Simulation summary

* TaMnRuSn in F-43m: r²SCAN E_f -0.2 eV/atom